rev-vdW-DF2//r²SCAN+rVV10 run on amorphous MoO3 with 4.1 OH per nm² (a model of molybdenum's native oxide), carrying the product of O-H* + MoOF4 → O-MoOF3* + HF, reaction MoOF3* + H2 → MoHOF2* + HF, 1.46 nm² cell (remark: not checked against measurements; one patch of a glass that a learned potential made; the precursor's own reaction is doubtful) finished: reaction energy from the separated reactants to the separated products = 1.13 eV
transition-state theory on optB88-vdW//r²SCAN+rVV10 run on amorphous HfO2 with 6.7 OH per nm², octylphosphonic acid adsorbed, 2.39 nm² cell (remark: not checked against measurements; one patch of a glass that a learned potential made) finished: Arrhenius activation energy E_a,des for desorption of the intact molecule, T = 250 °C = 2.34 eV, log10 of the rate coefficient for molecular desorption in s⁻¹ at 150 °C = -5.7, log10 of the rate coefficient for molecular desorption in s⁻¹ at 250 °C = -0.3, log10 of the rate coefficient for molecular desorption in s⁻¹ at 350 °C = 3.3, log10 of the rate coefficient for molecular desorption in s⁻¹ at 450 °C = 5.9
optB88-vdW//r²SCAN+rVV10 run on TiN(111) surface with 1 ML of F at the lattice positions of the next N layer, tetrakis(dimethylamido)hafnium adsorbed, 0.93 nm² surface unit cell (remark: not checked against measurements) finished: molecular adsorption energy (negative if bound) = -0.93 eV
optB88-vdW//r²SCAN+rVV10 run on clean Cu(111), reaction Ru(EtCp)2 → Ru(EtCp)* + EtCp* (Ru(EtCp)2 = bis(ethylcyclopentadienyl)ruthenium) at a full inhibitor layer of 1,2-ethanedithiol (bound by ethanedithiol → C2H5S2* + ½ H2; 6.1 per nm²), less one molecule per cell,, 1.48 nm² surface unit cell (remark: not checked against measurements; a surface atom is drawn up, over an unknown barrier; from a constrained structure, not a true saddle; the reference layer relaxed to a lower form) finished: E_TS relative to the separated reactants = 2.35 eV, surface reaction barrier starting from the adsorbed state = 3.40 eV
transition-state theory on r²SCAN+rVV10 run on amorphous SiO2 with 4.1×10¹⁴ OH/cm², (tert-butylimido)tris(dimethylamido)tantalum adsorbed on a full inhibitor layer of (dimethylamino)trimethylsilane (bound by SiMe3(NMe2) + H* → SiC3H9* + C2H7N; 2.8 per nm²), less one molecule per cell,, 1.45 nm² surface unit cell (remark: not checked against measurements; one patch of a glass that a learned potential made; the slab has a lower form; with estimated vibrations) finished: log10 of the rate coefficient for molecular desorption in s⁻¹ at 150 °C = 12.0
optB88-vdW//r²SCAN+rVV10 run on hydroxylated monoclinic ZrO2(-111), with 4.5 bridging OH per nm², carrying the product of O-H* + Ru(dmpd)2 → O-Ru(dmpd)* + Hdmpd, reaction Ru(dmpd)* + H2 → RuH* + Hdmpd, 1.33 nm² cell (remark: not checked against measurements; includes a rearrangement of the surface; the precursor's own reaction is doubtful) finished: surface reaction barrier starting from the adsorbed state = 0.83 eV
transition-state theory on rev-vdW-DF2//r²SCAN+rVV10 run on clean Ru(0001), HfCl4 adsorbed on a full inhibitor layer of butylsilane (bound by SiH3(nBu) → SiC4H10* + H2; 6.3 per nm²), 1.57 nm² surface unit cell, gas-phase pressure of 10 Pa (remark: not checked against measurements; the reference layer relaxed to a lower form; with estimated vibrations) finished: log10 of the equilibrium fractional coverage by the intact molecule at 250 °C, ignoring reactions = -10.5
r²SCAN+rVV10 run on clean Mo(110), H2 adsorbed on a full inhibitor layer of trimethylamine (bound by NMe3 → C3H8N* + ½ H2; 3.3 per nm²), 1.54 nm² surface unit cell finished: Δμ per cell on adsorption (positive for positive end outward) = -0.01 e Å, adsorbate-induced work function shift = 0.01 eV, zero-point energy (ZPE) contribution to the adsorption energy = 0.06 eV, entropy change upon adsorption within the harmonic approximation, T = 250 °C, p = 1 bar = -76 J/(mol K)
r²SCAN+rVV10 run on θ-TaN(0001), with a full layer of NH in the places of the next N, MoF6 adsorbed, 0.89 nm² surface unit cell (remark: includes a rearrangement of the surface) finished: shortest adsorbate–surface F–Ta distance (F of the adsorbate, Ta of the surface) = 2.14 Å, shortest adsorbate–surface F–H distance (F of the adsorbate, H of the surface) = 2.02 Å, relative lengthening of the molecule's most elongated Mo-F bond upon adsorption = 16 %, net molecular charge in the adsorbed state (Bader partitioning) = -1.66 e
transition-state theory on r²SCAN+rVV10 run on amorphous Al2O3 with 7.2×10¹⁴ OH/cm², reaction O-H* + MoO2(acac)2 → O-MoO2(acac)* + Hacac (MoO2(acac)2 = bis(acetylacetonato)dioxomolybdenum) at a full inhibitor layer of acetic acid (bound by AcOH + OH* → C2H3O2* + H2O; 5.4 per nm²), less one molecule per cell,, 1.11 nm² surface unit cell, gas-phase pressure of 10 Pa (remark: not checked against measurements; one patch of a glass that a learned potential made; the inhibitors move aside, over an unknown barrier; the reference layer relaxed to a lower form; the slab has a lower form; with estimated vibrations) finished: log10 of the net rate per site in s⁻¹ at 150 °C, ignoring competing reactions = -21.0, log10 of the net rate per site in s⁻¹ at 250 °C, ignoring competing reactions = -17.8, log10 of the net rate per site in s⁻¹ at 350 °C, ignoring competing reactions = -15.7